Simulation summary

Crystal	Symmetry	Case	Method	Remark	Potential energy over the perfect crystal's (at 4 fs) [eV]	Potential energy over the perfect crystal's (at 5.04 fs) [eV]	Potential energy over the perfect crystal's (at 8.38 fs) [eV]	Potential energy over the perfect crystal's (at 12.45 fs) [eV]	Potential energy over the perfect crystal's (at 17.02 fs) [eV]	Potential energy over the perfect crystal's (at 25.97 fs) [eV]
GaP	F-43m, #216	recoiling P atom, struck atom bonded to 4 Ga, 20.6 eV transferred, single event, 144 atoms per cell, 0 K, initial momentum along [-0.2 -1 -0.57], 29° off the direction to a bonded atom, Ga lying 2.1 Å downrange at a lateral offset of 1.1 Å	r2SCAN molecular dynamics	may be off, as a trajectory didn't conserve energy well	1.59	2.61	7.26	9.61	6.18	7.33